compound; space group; theory; remark; mixing enthalpy with respect to R-3m CrSb3S8 and R-3m CrSb3Se8 [meV atom⁻¹]
CrS2Sb3Se6; C2/m; vdW-DF-C09; doubtful: it includes the strain energy of another functional's geometry; 2.496